Simulation summary

[r2SCAN+rVV10 shifted to the HSE06 gap] RbGaAl₂Cl₈ (R3̄): photon energy at which the direct absorption coefficient reaches 1 μm⁻¹ = 5.48 eV, theoretical absorption onset energy minus bandgap = 0.05 eV, photon energy at which the direct absorption coefficient reaches 10 μm⁻¹ = 5.75 eV, linear absorption coefficient (direct transitions, 589 nm) = 0.00 per μm, maximum theoretical PV efficiency for a 0.5-micrometer-thick absorber (direct absorption only) = 0.0 %
[r2SCAN+rVV10 shifted to the HSE06 gap] C₅H₄O₃ (P2₁2₁2₁): photon energy at which the direct absorption coefficient reaches 1 μm⁻¹ = 4.98 eV, theoretical absorption onset energy minus bandgap = 0.00 eV, photon energy at which the direct absorption coefficient reaches 10 μm⁻¹ = 5.04 eV, linear absorption coefficient (direct transitions, 589 nm) = 0.00 per μm, maximum theoretical PV efficiency for a 0.5-micrometer-thick absorber (direct absorption only) = 0.0 %
[r2SCAN shifted to the HSE06 gap] Bi₄Ta₂O₁₁ (P1̄): photon energy at which the direct absorption coefficient reaches 1 μm⁻¹ = 4.17 eV, theoretical absorption onset energy minus bandgap = 0.11 eV, photon energy at which the direct absorption coefficient reaches 10 μm⁻¹ = 4.38 eV, linear absorption coefficient (direct transitions, 589 nm) = 0.00 per μm, maximum theoretical PV efficiency for a 0.5-micrometer-thick absorber (direct absorption only) = 0.0 %
[r2SCAN+rVV10 shifted to the HSE06 gap] Tl₅Br₂F₃ (C2/m): photon energy at which the direct absorption coefficient reaches 1 μm⁻¹ = 3.47 eV, theoretical absorption onset energy minus bandgap = 0.38 eV, photon energy at which the direct absorption coefficient reaches 10 μm⁻¹ = 3.58 eV, linear absorption coefficient (direct transitions, 589 nm) = 0.00 per μm, maximum theoretical PV efficiency for a 0.5-micrometer-thick absorber (direct absorption only) = 1.5 %
[r2SCAN shifted to the HSE06 gap] Na3LiPb2O6 (C2/m): photon energy at which the direct absorption coefficient reaches 1 μm⁻¹ = 3.09 eV, theoretical absorption onset energy minus bandgap = 0.36 eV, photon energy at which the direct absorption coefficient reaches 10 μm⁻¹ = 3.54 eV, linear absorption coefficient (direct transitions, 589 nm) = 0.00 per μm, maximum theoretical PV efficiency for a 0.5-micrometer-thick absorber (direct absorption only) = 3.6 %
[r2SCAN+U shifted to the HSE06 gap] CoSnF₆ (R3̄): photon energy at which the direct absorption coefficient reaches 1 μm⁻¹ = 5.34 eV, theoretical absorption onset energy minus bandgap = 1.16 eV, photon energy at which the direct absorption coefficient reaches 10 μm⁻¹ = 6.55 eV, linear absorption coefficient (direct transitions, 589 nm) = 0.00 per μm, maximum theoretical PV efficiency for a 0.5-micrometer-thick absorber (direct absorption only) = 0.0 %
[r2SCAN+rVV10 shifted to the HSE06 gap] C₁₃H₉BrF₅N (Pc): photon energy at which the direct absorption coefficient reaches 1 μm⁻¹ = 4.98 eV, theoretical absorption onset energy minus bandgap = 0.11 eV, photon energy at which the direct absorption coefficient reaches 10 μm⁻¹ = 5.31 eV, linear absorption coefficient (direct transitions, 589 nm) = 0.00 per μm, maximum theoretical PV efficiency for a 0.5-micrometer-thick absorber (direct absorption only) = 0.0 %
[r2SCAN shifted to the HSE06 gap] Cs₄CuGe₂O₇ (P1̄): photon energy at which the direct absorption coefficient reaches 1 μm⁻¹ = 3.89 eV, theoretical absorption onset energy minus bandgap = 0.04 eV, photon energy at which the direct absorption coefficient reaches 10 μm⁻¹ = 5.39 eV, linear absorption coefficient (direct transitions, 589 nm) = 0.00 per μm, maximum theoretical PV efficiency for a 0.5-micrometer-thick absorber (direct absorption only) = 0.1 %
[r2SCAN shifted to the HSE06 gap] NaCu₂AcF₈ (I422): photon energy at which the direct absorption coefficient reaches 1 μm⁻¹ = 5.66 eV, theoretical absorption onset energy minus bandgap = 0.15 eV, photon energy at which the direct absorption coefficient reaches 10 μm⁻¹ = 5.70 eV, linear absorption coefficient (direct transitions, 589 nm) = 0.00 per μm, maximum theoretical PV efficiency for a 0.5-micrometer-thick absorber (direct absorption only) = 0.0 %
[r2SCAN+rVV10 shifted to the HSE06 gap] C₇H₆ClN₅ (P2₁/c): photon energy at which the direct absorption coefficient reaches 1 μm⁻¹ = 4.73 eV, theoretical absorption onset energy minus bandgap = 0.04 eV, photon energy at which the direct absorption coefficient reaches 10 μm⁻¹ = 4.80 eV, linear absorption coefficient (direct transitions, 589 nm) = 0.00 per μm, maximum theoretical PV efficiency for a 0.5-micrometer-thick absorber (direct absorption only) = 0.0 %
[r2SCAN+rVV10 shifted to the HSE06 gap] CsKZrCl6 (P-31c): photon energy at which the direct absorption coefficient reaches 1 μm⁻¹ = 5.21 eV, theoretical absorption onset energy minus bandgap = 0.04 eV, photon energy at which the direct absorption coefficient reaches 10 μm⁻¹ = 5.49 eV, linear absorption coefficient (direct transitions, 589 nm) = 0.00 per μm, maximum theoretical PV efficiency for a 0.5-micrometer-thick absorber (direct absorption only) = 0.0 %
[r2SCAN shifted to the HSE06 gap] YCo(CN)₆ (P6₃/mmc): photon energy at which the direct absorption coefficient reaches 1 μm⁻¹ = 6.39 eV, theoretical absorption onset energy minus bandgap = 0.30 eV, photon energy at which the direct absorption coefficient reaches 10 μm⁻¹ = 6.54 eV, linear absorption coefficient (direct transitions, 589 nm) = 0.00 per μm, maximum theoretical PV efficiency for a 0.5-micrometer-thick absorber (direct absorption only) = 0.0 %
[r2SCAN+rVV10 shifted to the HSE06 gap] C₁₂H₁₂CoN₈O₂ (P2₁/c): photon energy at which the direct absorption coefficient reaches 1 μm⁻¹ = 3.60 eV, theoretical absorption onset energy minus bandgap = 0.07 eV, photon energy at which the direct absorption coefficient reaches 10 μm⁻¹ = 4.27 eV, linear absorption coefficient (direct transitions, 589 nm) = 0.00 per μm, maximum theoretical PV efficiency for a 0.5-micrometer-thick absorber (direct absorption only) = 0.7 %
[r2SCAN shifted to the HSE06 gap] Ca2ZrF8 (I-42m): photon energy at which the direct absorption coefficient reaches 1 μm⁻¹ = 9.00 eV, theoretical absorption onset energy minus bandgap = 0.10 eV, photon energy at which the direct absorption coefficient reaches 10 μm⁻¹ = 9.36 eV, linear absorption coefficient (direct transitions, 589 nm) = 0.00 per μm, maximum theoretical PV efficiency for a 0.5-micrometer-thick absorber (direct absorption only) = 0.0 %
[r2SCAN shifted to the HSE06 gap] K₂(H₆TeO₆)(NO₃)₂·2H₂O (P2₁/c): photon energy at which the direct absorption coefficient reaches 1 μm⁻¹ = 5.84 eV, theoretical absorption onset energy minus bandgap = 0.53 eV, photon energy at which the direct absorption coefficient reaches 10 μm⁻¹ = 6.68 eV, linear absorption coefficient (direct transitions, 589 nm) = 0.00 per μm, maximum theoretical PV efficiency for a 0.5-micrometer-thick absorber (direct absorption only) = 0.0 %
[r2SCAN+rVV10 shifted to the HSE06 gap] Sc₂O₂BrCl (Pmm2): photon energy at which the direct absorption coefficient reaches 1 μm⁻¹ = 5.15 eV, theoretical absorption onset energy minus bandgap = 0.28 eV, photon energy at which the direct absorption coefficient reaches 10 μm⁻¹ = 5.28 eV, linear absorption coefficient (direct transitions, 589 nm) = 0.00 per μm, maximum theoretical PV efficiency for a 0.5-micrometer-thick absorber (direct absorption only) = 0.0 %